{"compound": "Ba2ThTiS6", "space_group": "C2/m", "method": "r2SCAN+rVV10", "electric field gradient Vzz at Ba [×10²¹ V/m²]": -4.59, "EFG asymmetry (Ba)": 0.74, "absolute value of eQV_zz/h at the barium nucleus [MHz]": 26.2, "highest nuclear quadrupole resonance frequency of barium [MHz]": 14.2, "electric field gradient Vzz at Th [×10²¹ V/m²]": 6.16, "EFG asymmetry (Th)": 0.73}
{"compound": "CaAg2F4", "space_group": "Cmmm", "method": "r2SCAN shifted to the HSE06 gap", "n∞": 1.59, "ion-clamped dielectric constant": 2.51, "index of refraction at 589 nm": 1.61, "long-wavelength Δn": 0.024, "Δn at 589 nm": 0.029, "Abbe number": 35}
{"compound": "Ca2AgTaO6", "space_group": "P2_1/m", "method": "r2SCAN", "elastic constant C44 [GPa]": 61.5, "elastic constant C55 [GPa]": 48.0, "elastic constant C66 [GPa]": 69.3, "elastic constant C15 [GPa]": 63.0, "elastic constant C25 [GPa]": -14.5, "elastic constant C35 [GPa]": 19.3}
{"compound": "BiCuTe2", "space_group": "Pnma", "method": "r2SCAN+rVV10 shifted to the HSE06 gap", "na(589 nm)": 4.62, "n (E ∥ b, λ = 589 nm)": 5.54, "refractive index n in the crystallographic c direction at λ = 589 nm": 5.23}
{"compound": "Sn2SbSe3", "space_group": "Immm", "method": "r2SCAN+rVV10", "calculated E_gap [eV]": 0.00}
{"compound": "Y2ZrN3", "space_group": "I4/mmm", "method": "r2SCAN", "luminous transmittance T_lum for a 10 nm thin film [%]": 91, "hyperbolic window width [eV]": 0.00, "absorptive part ε2 of the interband dielectric function averaged from 800 to 2500 nm": 0.49}
{"compound": "BaZr4Se8", "space_group": "R-3m", "method": "r2SCAN+rVV10", "average QTAIM atomic volume of Ba [Å³]": 29.6, "average QTAIM atomic volume of Zr [Å³]": 13.7, "average QTAIM atomic volume of Se [Å³]": 35.1}
{"compound": "HoErNCl3", "space_group": "C2/m", "method": "r2SCAN+rVV10", "remark": "4f levels left out", "calculated minimum direct band gap [eV]": 3.00}